Crystal; Space group; Functional; Result
AgSe6I2; P-1; r2SCAN+rVV10; "mean Bader charge (Ag) 0.41 e; mean Bader charge (Se) 0.04 e; mean Bader charge (I) -0.34 e"
triclinic C12H20ClN5; P-1; r2SCAN+rVV10; "electron density of states mass 13 m_e; effective density of conduction states at 300 K 1.2e+21 per cm³; distance to the next conduction band 0.09 eV; hole mass 13 m_e; hole density of states mass 11 m_e; effective density of valence states at 300 K 8.8e+20 per cm³"
AgMgVO4; I-4; r2SCAN shifted to the HSE06 gap; "refractive index at 589 nm (across c) 1.92; refractive index at 589 nm (along c) 1.96"
tetragonal Pt7HfCa2As3; I-4m2; DFT (r2SCAN); "shear modulus 45.6 GPa; Young's modulus 124 GPa; Poisson ratio 0.36; density 12.8 g/cm³; hydrostatic bulk modulus 145 GPa; universal anisotropy index 0.04"
BaNiCuZn; R3m; DFT (r2SCAN); "colour CIELAB (L*) 80; colour CIELAB (a*) 2; colour CIELAB (b*) 2; colour CIELAB (C*) 2"
rhombohedral BiLa7Br12; R-3m; r2SCAN+rVV10; energy of formation -1.93 eV/atom
triclinic C12H13N3O2S; P-1; r2SCAN+rVV10; "mean Bader charge (C) 0.14 e; mean Bader charge (H) 0.15 e; mean Bader charge (O) -1.40 e; mean Bader charge (N) -1.38 e; mean Bader charge (S) 3.24 e"
tetragonal ordered MgIn0.8Ga0.2; P4/mmm; DFT (r2SCAN); energy of formation -0.13 eV/atom
orthorhombic AuYGeTe3; Cmcm; r2SCAN+rVV10; "mean Bader basin volume (Y) 15.9 Å³; mean Bader basin volume (Au) 23.3 Å³; mean Bader basin volume (Ge) 22.9 Å³; mean Bader basin volume (Te) 36.5 Å³"
tetragonal AgNiMg4; P4/mmm; DFT (r2SCAN); "reflectance (450 nm) 73 %; reflectance (550 nm) 69 %; reflectance (633 nm) 65 %; reflectance (650 nm) 63 %"
tetragonal Co2Nb2Mg; P4/mbm; DFT (r2SCAN); "interband ε2 (3 eV) 26; interband ε2 (5 eV) 8.8"
tetragonal ZnPtLaGe2; I-4m2; DFT (r2SCAN); resistivity times mean free path along worst axis 23.7 ×10⁻¹⁶ Ω m²
monoclinic Ru11PtBa20O48; Pm; DFT (r2SCAN); volume 16.0 Å³/atom
tetragonal Ga4Ru5Zr; P4/mmm; DFT (r2SCAN); "unscreened plasma energy of free electrons 5.49 eV; least unscreened plasma energy over polarisations 4.06 eV; lowest plasmon 20.30 eV; sunlight absorbed by an opaque piece 44 %; daylight through a 10 nm film 29 %; width of hyperbolic range 0.00 eV"
tetragonal AlInCu2Pd2Hf2; P-4m2; DFT (r2SCAN); "mean Bader basin volume (Hf) 13.6 Å³; mean Bader basin volume (Pd) 21.4 Å³; mean Bader basin volume (Cu) 15.7 Å³; mean Bader basin volume (In) 18.1 Å³; mean Bader basin volume (Al) 9.7 Å³"
LaFeO2(O2); P-1; r2SCAN+U; "electron density of states mass 6.0 m_e; effective density of conduction states at 300 K 3.7e+20 per cm³; distance to the next conduction band of its spin 0.52 eV; hole mass 2.8 m_e; hole density of states mass 3.3 m_e; effective density of valence states at 300 K 1.5e+20 per cm³"